Simulation summary

HSE06 gives CuPtSc(100) surface (I4mm, tetragonal) (6.7 Å thick) a calculated band gap of 0.0 eV.